First-principles data

compound & space group & case & theory & remark & substitution energy [eV] \\
\hline
As1 Sb3 Sn2 Zn2 & C2, no. 5 & Se incorporated on the Sb sublattice (site 1 of 2), 1 out of 12 & LDA & doubtful: it includes the strain energy of another functional's geometry & -0.19 \\
9R-BaRuO3 & R-3m & Pb substituting for Ru (site 2 of 2), 1 in 6 & HSE06 & doubtful: it includes the strain energy of another functional's geometry & 2.58 \\
Pt2NiCuAl6 & P3m1 & Zn substituting for Al (next to 3 Cu and 3 Pt), 1 in 24 & BEEF-vdW & - & 0.40 \\
Fe2 Se2 Tl1 & I4/mmm, no. 139 & Co incorporated on the Fe sublattice, 1 out of 10 & r2SCAN & doubtful: the cells may differ in a second way, such as a distortion that only some of them made, so their differences needn't come from the stated change & -0.22 \\